First-principles data

4H-silicon carbide (P6₃mc, no. 186), Zn(C), polytype 4H, site C_h, q = -1, unpaired electrons: 1, carrier scattering excluded, direction-averaged | HSE06 (partly with r2SCAN force constants) + T-matrix and Boltzmann transport (remark: the same calculation in r2SCAN missed its lab check on dopants that give free carriers; the defect's scattering is probably a little low; leaves out scattering by the defect's spin or reorientation; rough, as its electronic state depends on the k-points) | threshold defect concentration (lowering the lattice thermal conductivity at 300 K by 10%) 8.2e+17 cm⁻³ | threshold defect concentration (lowering the lattice thermal conductivity at 300 K by 50%) 1.4e+19 cm⁻³
rhombohedral indium gallium zinc oxide (ZnInGaO₄) (R3m, no. 160), W(Ga), ordered cell, q = +3, no phonon-electron scattering, isotropic average | r2SCAN + T-matrix and Boltzmann transport (remark: this method missed its lab check on dopants that give free carriers; the defect's scattering is probably a little low; the real, disordered material conducts heat much less well) | threshold defect concentration (lowering the lattice thermal conductivity at 300 K by 10%) 2.1e+19 cm⁻³ | threshold defect concentration (lowering the lattice thermal conductivity at 300 K by 50%) 3.8e+20 cm⁻³
α-Al2O3 (R-3c), interstitial Fe, charge +2, no free-carrier scattering, averaged over directions | r2SCAN + T-matrix and Boltzmann transport (remark: this method missed its lab check on dopants that give free carriers; the defect's scattering is probably a little low) | threshold defect concentration (lowering the lattice thermal conductivity at 300 K by 10%) 3.7e+19 cm⁻³ | threshold defect concentration (lowering the lattice thermal conductivity at 300 K by 50%) 6e+20 cm⁻³
zinc-blende BP (F-43m), interstitial Si, charge +2, no free-carrier scattering | r2SCAN + T-matrix and Boltzmann transport (remark: this method missed its lab check on dopants that give free carriers) | threshold defect concentration (lowering the lattice thermal conductivity at 300 K by 10%) 3.1e+18 cm⁻³ | threshold defect concentration (lowering the lattice thermal conductivity at 300 K by 50%) 5.7e+19 cm⁻³
alpha-gallia (R3̄c, no. 167), oxygen vacancies, uncharged defects, mean over crystal directions | PBEsol (partly with r2SCAN force constants) + T-matrix and Boltzmann transport (remark: the same calculation in r2SCAN missed its lab check; may not be converged in the phonon mesh; the change in the bonds probably reaches beyond the atoms calculated; a lower structure may have been missed; this charge state may not be the stable one) | threshold defect concentration (lowering the lattice thermal conductivity at 300 K by 10%) 8.3e+19 cm⁻³
zinc-blende gallium(III) phosphide, Mo(Ga), defect charge -1, carrier-phonon scattering not included | HSE06 (partly with r2SCAN force constants) + T-matrix and Boltzmann transport (remark: the same calculation in r2SCAN missed its lab check on dopants that give free carriers; the defect's scattering is probably a little low; from a small supercell, whose images affect the defect strongly) | threshold defect concentration (lowering the lattice thermal conductivity at 300 K by 10%) 2.8e+19 cm⁻³ | threshold defect concentration (lowering the lattice thermal conductivity at 300 K by 50%) 4.1e+20 cm⁻³
B1 magnesia, As(O), charge state +1, 2 unpaired electrons, free-carrier scattering neglected | r2SCAN + T-matrix and Boltzmann transport (remark: this method missed its lab check on dopants that give free carriers; the defect's scattering is probably a little low; leaves out scattering by the defect's spin or reorientation) | threshold defect concentration (lowering the lattice thermal conductivity at 300 K by 10%) 1.3e+19 cm⁻³ | threshold defect concentration (lowering the lattice thermal conductivity at 300 K by 50%) 2e+20 cm⁻³
rutile SnO2 (P42/mnm), H on O's site, charge +1, no free-carrier scattering, averaged over directions | HSE06 (partly with r2SCAN force constants) + T-matrix and Boltzmann transport (remark: the same calculation in r2SCAN missed its lab check on dopants that give free carriers; the defect's scattering is probably a little low) | threshold defect concentration (lowering the lattice thermal conductivity at 300 K by 10%) 1.4e+19 cm⁻³ | threshold defect concentration (lowering the lattice thermal conductivity at 300 K by 50%) 2.4e+20 cm⁻³
zinc-blende Ge₀.₅Si₀.₅, Mn(Si), neutral defect with 3 unpaired electrons, host modeled as ordered | PBEsol (partly with r2SCAN force constants) + T-matrix and Boltzmann transport (remark: the same calculation in r2SCAN missed its lab check; leaves out scattering by the defect's spin or reorientation; rough, as its electronic state depends on the k-points; the real, disordered material conducts heat much less well) | threshold defect concentration (lowering the lattice thermal conductivity at 300 K by 10%) 5.6e+17 cm⁻³ | threshold defect concentration (lowering the lattice thermal conductivity at 300 K by 50%) 1.4e+19 cm⁻³
cubic gallium(III) arsenide, P(As), charge-neutral | HSE06 (partly with r2SCAN force constants) + T-matrix and Boltzmann transport (remark: the same calculation in r2SCAN missed its lab check) | threshold defect concentration (lowering the lattice thermal conductivity at 300 K by 10%) 7.6e+19 cm⁻³
β-Si3N4 (P63/m), La on Si's site, charge -1, La relaxed off the site, like an interstitial beside a vacancy, no free-carrier scattering, averaged over directions | r2SCAN + T-matrix and Boltzmann transport (remark: this method missed its lab check on dopants that give free carriers; the defect's scattering is probably a little low; this method makes the pure crystal's conductivity far too high; a defect's relative effect may be much too large) | threshold defect concentration (lowering the lattice thermal conductivity at 300 K by 10%) 2.1e+18 cm⁻³ | threshold defect concentration (lowering the lattice thermal conductivity at 300 K by 50%) 2.7e+19 cm⁻³
c-silicon, Cᵢ, q = +1, S = 1/2, no scattering by free electrons or holes | r2SCAN + T-matrix and Boltzmann transport (remark: this method missed its lab check on dopants that give free carriers; leaves out scattering by the defect's spin or reorientation) | threshold defect concentration (lowering the lattice thermal conductivity at 300 K by 10%) 4.9e+18 cm⁻³ | threshold defect concentration (lowering the lattice thermal conductivity at 300 K by 50%) 8.7e+19 cm⁻³
cubic boron arsenide (F4̄3m, no. 216), boron vacancies, defect charge -3, carrier-phonon scattering not included | HSE06 (partly with r2SCAN force constants) + T-matrix and Boltzmann transport (remark: the same calculation in r2SCAN missed its lab check on dopants that give free carriers; from a small supercell, whose images affect the defect strongly; a lower structure may have been missed; this charge state may not be the stable one) | threshold defect concentration (lowering the lattice thermal conductivity at 300 K by 10%) 2.8e+17 cm⁻³ | threshold defect concentration (lowering the lattice thermal conductivity at 300 K by 50%) 2.9e+18 cm⁻³
diamond (carbon), Mo(C), q = +1, S = 1/2, no scattering by free electrons or holes | r2SCAN + T-matrix and Boltzmann transport (remark: this method missed its lab check on dopants that give free carriers; leaves out scattering by the defect's spin or reorientation; rough, as its electronic state depends on the k-points) | threshold defect concentration (lowering the lattice thermal conductivity at 300 K by 10%) 8.5e+17 cm⁻³ | threshold defect concentration (lowering the lattice thermal conductivity at 300 K by 50%) 1.2e+19 cm⁻³
cubic aluminum antimonide (AlSb) (F4̄3m, no. 216), Sn(Sb), defect charge -1, carrier-phonon scattering not included | r2SCAN + T-matrix and Boltzmann transport (remark: this method missed its lab check on dopants that give free carriers; the defect's scattering is probably a little low; the change in the bonds probably reaches beyond the atoms calculated) | threshold defect concentration (lowering the lattice thermal conductivity at 300 K by 10%) 5.3e+19 cm⁻³
hexagonal gallium(III) nitride, F(N), charge state +2, free-carrier scattering neglected, directionally averaged | HSE06 (partly with r2SCAN force constants) + T-matrix and Boltzmann transport (remark: the same calculation in r2SCAN missed its lab check on dopants that give free carriers; the defect's scattering is probably a little low) | threshold defect concentration (lowering the lattice thermal conductivity at 300 K by 10%) 5.5e+18 cm⁻³ | threshold defect concentration (lowering the lattice thermal conductivity at 300 K by 50%) 9.7e+19 cm⁻³